formula & case & theory & remark & result \\
\hline
bare W(110) slab & reaction Ru(acac)3 → Ru(acac)2* + acac* (Ru(acac)3 = tris(acetylacetonato)ruthenium), 1.48 nm² supercell, gas pressure 10 Pa & transition-state theory on r²SCAN+rVV10 & this method missed its lab check on sticking probabilities; a higher saddle may lie on the way; a lower path may exist; a structure isn't fully relaxed; crowded by its periodic images; the adsorbed molecule has a nearly broken bond & Arrhenius activation energy of the reaction from the adsorbed state (250 °C) 1.72 eV; log10 of the prefactor of the reaction from the adsorbed state in s⁻¹ (250 °C) 14.9; log10 of the rate constant of the reaction from the adsorbed state in s⁻¹ (250 °C) -1.7; log10 of the forward rate per site in s⁻¹, ignoring the reverse reaction (250 °C) -1.7 \\
bare Ru(0001) & reaction Ru(tmm)(CO)3 → C7H5O3Ru* + H* (by C-H scission; Ru(tmm)(CO)3 = tricarbonyl(trimethylenemethane)ruthenium) at a full inhibitor layer of butanoic acid (bound by nPrCOOH → C4H7O2* + ½ H2; 6.3 per nm²), 1.57 nm² cell, gas at 10 Pa & transition-state theory on r²SCAN+rVV10 & not checked against measurements; from a constrained structure, not a true saddle; the final products' energy is unknown; the inhibitors move aside, over an unknown barrier; with estimated vibrations & log10 of the net rate per site in s⁻¹, ignoring competing reactions (150 °C) -82.5; log10 of the net rate per site in s⁻¹, ignoring competing reactions (250 °C) -67.0; log10 of the net rate per site in s⁻¹, ignoring competing reactions (350 °C) -56.4 \\
amorphous HfO2 surface bearing 6.7 OH groups per nm² & reaction O-[C3H9Si]* + Y(MeCp)3 → O-Y(MeCp)2* + [C3H9Si]MeCp (Y(MeCp)3 = tris(methylcyclopentadienyl)yttrium) at a full inhibitor layer of (dimethylamino)trimethylsilane (bound by SiMe3(NMe2) + H* → SiC3H9* + C2H7N; 2.5 per nm²), less one molecule per cell,, 1.19 nm² supercell, gas pressure 10 Pa & transition-state theory on ωB97M-V//r²SCAN+rVV10 & not checked against measurements; a higher saddle may lie on the way; a spectator ligand has slipped on or left its metal; one patch of a glass that a learned potential made; with estimated vibrations & log10 of the net rate per site in s⁻¹, ignoring competing reactions (150 °C) -32.4; log10 of the net rate per site in s⁻¹, ignoring competing reactions (250 °C) -26.6; log10 of the net rate per site in s⁻¹, ignoring competing reactions (350 °C) -22.9 \\
dried amorphous SiO2, with strained, exposed Si and 1.4 free OH per nm² & reaction Ru(EtCp)2 → RuC14H17* + H* (Ru(EtCp)2 = bis(ethylcyclopentadienyl)ruthenium) at a full inhibitor layer of aniline (bound by aniline → C6H6N* + H*; 1.4 per nm²), less one molecule per cell,, 1.45 nm² cell, gas at 10 Pa & transition-state theory on rev-vdW-DF2//r²SCAN+rVV10 & not checked against measurements; an unconfirmed saddle; one patch of a glass that a learned potential made; the slab has a lower form; with estimated vibrations & log10 of the reverse rate constant in s⁻¹ (250 °C) -2.4; log10 of the reaction probability per collision (250 °C) -5.0 \\
TiN(111), with a full layer of O in the places of the next N, and H on one O in three & reaction O-H* + Ru(C6H6)(chd) → O-Ru(C6H6)(chd·H)* (Ru(C6H6)(chd) = (benzene)(1,3-cyclohexadiene)ruthenium), 0.93 nm² cell & RPBE//r²SCAN+rVV10 & not checked against measurements & reaction energy (from the separated reactants to the adsorbed products, with the surface annealed) 1.40 eV \\
β-Si3N4(0001) slab with surface densities of 6.0 nm⁻² for Cl and 6.0 nm⁻² for NH & reaction MoF6 → MoF5(Cl)* + F* (in which the surface's Si-Cl bond parts, with what it took from the surface in brackets), 1.50 nm² supercell & rev-vdW-DF2//r²SCAN+rVV10 & not checked against measurements; a product has no bond to the surface, and might desorb & reaction energy (from the separated reactants to the adsorbed products) -0.62 eV \\
bare Co(0001) slab & reaction Ru(tmm)(CO)3 → Ru(tmm)(CO)2* + CO* (Ru(tmm)(CO)3 = tricarbonyl(trimethylenemethane)ruthenium) at a full inhibitor layer of (dimethylamino)trimethylsilane (bound by SiMe3(NMe2) → SiC5H14N* + ½ H2; 2.0 per nm²), 1.47 nm² supercell, gas pressure 10 Pa & transition-state theory on r²SCAN+rVV10 & not checked against measurements; from a constrained structure, not a true saddle; the inhibitors move aside, over an unknown barrier; the product can fall back, so it assumes a further step that takes 1 s; the top may be a constrained point on the way into the layer; with estimated vibrations & log10 of the net rate per site in s⁻¹, ignoring competing reactions (150 °C) 3.1; log10 of the net rate per site in s⁻¹, ignoring competing reactions (250 °C) 2.3; log10 of the net rate per site in s⁻¹, ignoring competing reactions (350 °C) 0.3 \\
amorphous Al2O3 surface bearing 7.2 OH groups per nm² & trimethylindium adsorbed on a full inhibitor layer of (dimethylamino)trimethylsilane (bound by SiMe3(NMe2) + H* → SiC3H9* + C2H7N; 2.7 per nm²), less one molecule per cell,, 1.11 nm² supercell, gas pressure 10 Pa & transition-state theory on optB88-vdW//r²SCAN+rVV10 & not checked against measurements; one patch of a glass that a learned potential made; the slab has a lower form; with estimated vibrations & log10 of the equilibrium fractional coverage by the intact molecule, ignoring reactions (250 °C) -2.8 \\
disordered RuO2 adlayer on Ru(0001) with surface OH coverage of 3.8 per nm² (model of native RuOx on Ru) & bis(ethylcyclopentadienyl)ruthenium adsorbed on a full inhibitor layer of butylphosphonic acid (bound by BuPO3H2 + OH* → PC4H10O3* + H2O; 3.8 per nm²), less one molecule per cell,, 1.57 nm² supercell & transition-state theory on r²SCAN+rVV10 & not checked against measurements; its electronic state is in doubt; one patch of a glass that a learned potential made; the reference layer relaxed to a lower form; with estimated vibrations & Arrhenius activation energy of molecular desorption (250 °C) 0.80 eV; log10 of the prefactor of molecular desorption in s⁻¹ (250 °C) 18.2; log10 of the rate constant of molecular desorption in s⁻¹ (150 °C) 8.6; log10 of the rate constant of molecular desorption in s⁻¹ (250 °C) 10.5; log10 of the rate constant of molecular desorption in s⁻¹ (350 °C) 11.7 \\
bare Cu(111) slab & tricarbonyl(trimethylenemethane)ruthenium adsorbed on a full inhibitor layer of 1,3-diisopropylimidazol-2-ylidene (bound by IiPr → IiPr*; 1.3 per nm²), 1.48 nm² supercell & rev-vdW-DF2//r²SCAN+rVV10 & not checked against measurements & molecular adsorption energy (negative if bound) -0.40 eV \\